| Compound | Symmetry | Method | Remark | Result |
|---|---|---|---|---|
| CdSnS$_{3}$ | R-3 | r²SCAN+D3(BJ) | - | hole effective mass (harmonic mean over directions) 0.806 m_e |
| LaLuTa2O8 | C2 | PBEsol | - | hole effective mass (harmonic mean over directions) 1.971 m_e; Hill-averaged shear modulus G$_{H}$ 68.33 GPa; VRH-averaged elastic modulus E 178.9 GPa; highest zone-center phonon frequency of the computed cell 798.0 cm⁻¹; mixing enthalpy with respect to C2/c LuTaO$_{4}$ and C2/c LaTaO$_{4}$ 19.57 meV per atom; Hill-averaged Poisson ratio 0.309 |
| ZnY$_{2}$GeO$_{6}$ | R-3 | PBEsol | doubtful | hole effective mass (harmonic mean over directions) 1.708 m_e |
| CaPb$_{4}$S$_{5}$ | Immm | r2SCAN | - | hole effective mass (harmonic mean over directions) 0.231 m_e |
| La3O4Br | P4/mmm | SG4 | doubtful | hole effective mass (harmonic mean over directions) 1.978 m_e |
| Sr$_{3}$SSe$_{2}$ | Immm | LDA | - | hole effective mass (harmonic mean over directions) 0.415 m_e |
| Ga2Al2PSb3 | Cm | r2SCAN | - | hole effective mass (harmonic mean over directions) 0.168 m_e |
| Ba$_{2}$AuAlO$_{4}$ | P4/mmm | PBEsol | doubtful | hole effective mass (harmonic mean over directions) 1.447 m_e |
| CaThIBr5 | P1 | HSE06+D3(BJ) | doubtful | hole effective mass (harmonic mean over directions) 2.794 m_e |
| Li$_{2}$BeSiTe$_{4}$ | I-4 | r2SCAN | - | hole effective mass (harmonic mean over directions) 0.385 m_e |
| BaTeF$_{6}$ | Fm-3m | PBEsol | - | hole effective mass (harmonic mean over directions) 0.951 m_e; Hill-averaged shear modulus G$_{H}$ 13.64 GPa; VRH-averaged elastic modulus E 36.93 GPa; single-crystal elastic constant C11 107.8 GPa; single-crystal elastic constant C12 9.06 GPa |
| Ag$_{2}$SrSnCl$_{6}$ | R3 | LDA (VWN) | doubtful | hole effective mass (harmonic mean over directions) 1.431 m_e |